{"compound": "reactant complex of the gas-phase reaction Hf(CH3O)3Cp + Si(O)(OSiH3)2 → Hf(OSi(OCH3)(OSiH3)2)(CH3O)2Cp", "system": "singlet; second reactant: a molecular model of a silanone, which is an Si=O; surface modeled: silica", "method": "r2SCAN-D4//ωB97X-D3(BJ)", "remark": "not checked against measurements", "enthalpy relative to the separated reactants at 298 K [kJ mol⁻¹]": -200.8}
{"compound": "encounter complex of W(CO)5 and H2O en route to the oxidative-addition product WH(OH)(CO)5 in the gas phase", "system": "singlet state", "method": "ωB97M-V//ωB97X-D3(BJ)", "remark": "not checked against measurements", "enthalpy relative to the separated reactants at 298 K [kJ mol⁻¹]": -85.3}
{"compound": "post-reaction complex of the abstraction RuCl2(CO)3 + SiH3 → RuCl(CO)3 + SiH3Cl in the gas phase", "system": "total electron spin 1/2", "method": "r2SCAN-D4//ωB97X-D3(BJ)", "remark": "not checked against measurements", "enthalpy relative to the separated reactants at 298 K [kJ mol⁻¹]": -169.1}
{"compound": "intermediate of the gas-phase silylation Ir(acac)(CO)2 + Si2H6 → Ir(SiH3)(CO)2 + SiH3OC(CH3)(CHC(CH3)(O))", "system": "singlet, whose only reacting bonds are the old Ir-O and the new Ir-Si; acac: acetylacetonate", "method": "PW6B95-D3(BJ)//ωB97X-D3(BJ)", "remark": "not checked against measurements", "enthalpy relative to the separated reactants at 298 K [kJ mol⁻¹]": -56.2}
{"compound": "reactant complex of the gas-phase abstraction Al(CH3CH(CH3)O)(CH3)2 + CH3 → Al(CH3CH(CH3)O)(CH2)(CH3) + CH4", "system": "total electron spin 1/2", "method": "PBE0-D3(BJ)//ωB97X-D3(BJ)", "remark": "not checked against measurements", "enthalpy relative to the separated reactants at 298 K [kJ mol⁻¹]": -27.5}
{"compound": "reactant complex (RC) for MoOF4 + Si(OSiH3)3 → MoOF3 + SiF(OSiH3)3 in the gas phase", "system": "doublet; second reactant: a molecular model of an E′ centre, which is a threefold Si with an unpaired electron; surface modeled: silica", "method": "PBE0-D3(BJ)//ωB97X-D3(BJ)", "remark": "not checked against measurements", "enthalpy relative to the separated reactants at 298 K [kJ mol⁻¹]": -45.4}
{"compound": "intermediate of the gas-phase ligand exchange Ni(tmeda)Cl2 + BH3 → NiH(tmeda)Cl + BH2Cl", "system": "triplet, with both the old and the new bonds; tmeda: tetramethylethylenediamine", "method": "PBE0-D3(BJ)//ωB97X-D3(BJ) (ωB97X-V for some structures)", "remark": "not checked against measurements", "enthalpy relative to the separated reactants at 298 K [kJ mol⁻¹]": -96.9}
{"compound": "intermediate in the gas-phase ligand metathesis WOCl4 + Al(CH3)3 → WO(CH3)Cl3 + Al(CH3)2Cl", "system": "2S+1 = 1, both reactant-side and product-side bonds present", "method": "PBE0-D3(BJ)//ωB97X-D3(BJ)", "remark": "not checked against measurements", "enthalpy relative to the separated reactants at 298 K [kJ mol⁻¹]": -45.2}